First-principles data

Q: What does HSE give for monoclinic Zr4Ta4SiGe3 in Pm, #6?
A: The average volume per atom is 18 Å³ per atom.

Task: estimate the GGA-PBEsol result for tetragonal Cs2Ba2AsSb in P4mm, #99.
Answer: mass density 4.356 g cm⁻³, cell parameter along the c axis 8.575 Å and average of the 4 shortest interatomic distances from the Ba site 3.345 Å

Task: estimate the r²SCAN result for Na2AuGaF6 in C2/m (+0.5% biaxial strain in the (100) plane).
Answer: average volume per atom 14 Å³ per atom

Task: estimate the r2SCAN+rVV10 result for tetragonal Ti2Ru2Co2ZnAl in P-4m2, #115.
Answer: DOS near EF (about ±0.2 eV) 0.658 states/eV per atom

Q: What does B1WC give for monoclinic barium indium phosphide Ba3In2P4 in C2/c, #15?
A: The calculated VBM–CBM gap is 1.9 eV.

Q: What does HSE06+D3 give for monoclinic C8H6Se2 in P2_1/c, #14 (remark: doubtful: two programs disagree under rVV10)?
A: The effective mass of electrons is 2.28 m_e.

Q: What does PET-OMat-S (machine-learned potential) give for orthorhombic FeCo4Cu3 intermetallic in Pmmm, #47 ((100) biaxial strain, ε = +1%)?
A: The average volume per atom is 11 Å³ per atom.

Task: estimate the rMS-RPBEl result for rhombohedral sodium terbium sulfide NaTbS2 in R-3m, #166.
Answer: average volume per atom 24 Å³ per atom

Task: estimate the GGA-PBEsol result for RhAl5Ir3 in Imm2.
Answer: DOS near EF (about ±0.2 eV) 0.411 states/eV per atom

Task: estimate the SevenNet-0 (machine-learned potential) result for tetragonal calcium lanthanum manganese arsenide CaLaMn4As4 in P4/mmm, #123.
Answer: minimum optical phonon frequency ω_min at the Γ point (imaginary modes negative) 45.71 cm^-1

Task: estimate the GGA-PBEsol result for tetragonal Fe3GaIn2 intermetallic in P4/mmm, #123 (remark: without LO-TO splitting).
Answer: highest-frequency Γ mode without LO–TO splitting 246 cm^-1

Task: estimate the GGA-PBEsol result for orthorhombic Sr2CaBi2 intermetallic in Cmc2_1, #36 ((001) biaxial strain, ε = +1%).
Answer: average volume per atom 37 Å³ per atom

Q: What does HSE give for LaRu3B2 in P6/mmm (remark: doubtful: it includes the strain energy of another functional's geometry)?
A: The heat of formation is -0.5 eV atom⁻¹.

Task: estimate the EAM (force field) result for monoclinic FePt3Ni8 intermetallic in P2/m, #10.
Answer: arithmetic mean of the Voigt and Reuss shear moduli 65.97 GPa, polycrystalline Young's modulus (Hill) 178.7 GPa, Poisson's ratio (Hill) 0.355, longitudinal acoustic velocity (polycrystalline average) 4.681 km s⁻¹, S-wave velocity of the polycrystalline material 2.220 km s⁻¹ and Debye temperature derived from elastic moduli 329.6 K

Task: estimate the r2SCAN+rVV10 result for triclinic WSI4 in P-1, #2.
Answer: onset of the high-absorption region (α ≥ 10/μm) 0.986 eV, R at 589 nm 33.23 %, n at 589 nm 2.913, extinction coefficient κ (λ = 589 nm) 1.463, n at 193 nm 1.599 and extinction coefficient κ (λ = 193 nm) 0.947

Q: What does r²SCAN give for cubic MoCo4Pt intermetallic in F-43m, #216 ((001) biaxial strain, ε = +1%) (remark: doubtful)?
A: The DOS near EF (about ±0.2 eV) is 1.086 states/eV per atom, the spin polarization near the Fermi level is -49.07 %, the highest spin moment of any atom is 1.893 Bohr magnetons, the orbital moment m_orb of the most strongly magnetic element is 0.067 Bohr magnetons, the E_strain is 1.666 meV per atom and the mean in-plane stress (negative in compression) is 3.157 GPa.

Q: What does EAM (force field) give for trigonal Co2Ni7 intermetallic in P-31m, #162 (remark: without LO-TO splitting)?
A: The highest-frequency Γ mode without LO–TO splitting is 278 cm^-1.

Q: What does rev-vdW-DF2 give for Ag8InSn2 in C2/m?
A: The DOS near EF (about ±0.4 eV) is 0.299 states/eV per atom.

Q: What does HISS give for Fe2Ir4Cu3 in C2/m?
A: The DOS near EF (about ±0.2 eV) is 0.388 states/eV per atom, the spin polarization near the Fermi level is -30.74 % and the highest spin moment of any atom is 3.514 Bohr magnetons.

Task: estimate the GGA-PBEsol result for cubic indium chromium nickel selenide InCr4NiSe8 in F-43m, #216 (remark: doubtful).
Answer: DOS near EF (about ±0.4 eV) 0.411 states/eV per atom, spin polarization near the Fermi level 67.52 % and highest spin moment of any atom 2.838 Bohr magnetons

Task: estimate the HSE12s result for LaCdIn2Al4 in P4/mmm (+3% uniaxial strain along [110]).
Answer: DOS near EF (about ±0.2 eV) 0.307 states/eV per atom

Task: estimate the GGA-PBEsol result for monoclinic AgCu4NiIn2 intermetallic in Pm, #6.
Answer: average volume per atom 14 Å³ per atom

Task: estimate the r²SCAN result for hexagonal sodium rubidium lanthanum oxide NaRbLa2O4 in P-6m2, #187 (remark: doubtful).
Answer: direction-averaged hole mass mh (harmonic mean) 1.739 m_e

Task: estimate the GGA-PBEsol result for orthorhombic Fe4PtPdNi2 intermetallic in Cmmm, #65 (at a pressure of 10 GPa).
Answer: lattice parameter along the a axis 5.131 Å, unit cell dimension b 10.17 Å, cell parameter along the c axis 3.555 Å, mass density 11.49 g cm⁻³ and average distance from each atom to its closest neighbor 2.442 Å

Q: What does HSE give for alpha′-Ga2S3 in Cc, #9 ((001) biaxial strain, ε = +2.4%)?
A: The calculated VBM–CBM gap is 2.9 eV.
In the lab, unstrained Ga2S3 (Cc) shows a band gap of 3.2 eV.

Task: estimate the SevenNet-l3i5 (machine-learned potential) result for Zr6IrSe2 in P-62m.
Answer: arithmetic mean of the Voigt and Reuss shear moduli 34.46 GPa, polycrystalline Young's modulus (Hill) 94.41 GPa, C11 158.9 GPa, C12 103.3 GPa, C13 104.7 GPa and C33 147.1 GPa

Q: What does HSE give for monoclinic Ge2PN3 in P2_1, #4?
A: The calculated VBM–CBM gap is 1.8 eV.

Task: estimate the GGA-PBEsol result for orthorhombic BaCaPb intermetallic in Pnma, #62 ((100) biaxial strain, ε = -0.5%).
Answer: E_strain 0.400 meV per atom and mean in-plane stress (negative in compression) -0.280 GPa

Q: What does r2SCAN+D3(BJ) give for monoclinic Cu2As2SeS in Pc, #7 (in the unit cell of Au2As2SeS)?
A: The average distance from each atom to its closest neighbor is 2.329 Å and the average of the 4 shortest interatomic distances from the Cu site is 2.398 Å.

Task: estimate the RPA@r2SCAN result for tetragonal CHN in I4mm.
Answer: heat of formation 0.3 eV atom⁻¹

Task: estimate the DFT-LDA result for Ba6Bi3Se2 in I4/mmm.
Answer: DOS near EF (about ±0.4 eV) 0.291 states/eV per atom

Q: What does MS0 give for hexagonal Lu2AsTe in P6_3/mmc, #194?
A: The heat of formation is -1.4 eV atom⁻¹.